Computed values

crystal & symmetry & system & functional & result \\
\hline
rhombohedral GaAl5N6 & #155 & - & MACE-MPA-0+D3(BJ) (machine-learned potential) & minimum optical phonon frequency ω_min at the Γ point (imaginary modes negative) -29.89 cm⁻¹ \\
rhombohedral ordered Si0.5Ge0.25Sn0.25 & #160 & - & PBE & minimum optical phonon frequency ω_min at the Γ point (imaginary modes negative) 73.57 cm⁻¹ \\
rhombohedral Ag2VNbO6 & #146 & on the lattice of Ag2TaNbO6 & PBE0 & theoretical smallest direct gap 3.799 eV \\
orthorhombic CsGeI2Br & #47 & +2% uniaxial strain along [100], other dimensions held & PBEsol & electron effective mass 0.19 mₑ \\